{"compound": "CF₂ adsorbed on Br-terminated Si(100)-(2×1) with one Br per dimer atom", "system": "adsorbed as the whole molecule, 0.85 per square nanometre", "method": "r2SCAN+rVV10", "remark": "at best metastable, as a reacted form is lower in r2SCAN+rVV10", "shortest nonbonded C···Br distance between adsorbate C and surface Br [Å]": 3.22, "maximum change in C–F bond length upon adsorption [Å]": 0.001}